fluorinated monoclinic HfO₂(1̄11) surface (18.3 F/nm²), surface Hf atom (bonded to 3 O and 4 F, and to F of the adsorbate; 2.2 Å below the adsorbate-free surface's top heavy atom) beside intact adsorbed SiF4, adsorbate coverage of 0.76 per nm² | r2SCAN+rVV10 (remark: the surface is metastable, as it has a lower form) | shortest Hf–O bond 1.96 angstrom | longest Hf-O bond distance 2.25 angstrom | shortest Hf–F bond 2.03 angstrom | longest Hf-F bond distance 2.36 angstrom | Hf–F(ads) bond length 2.64 angstrom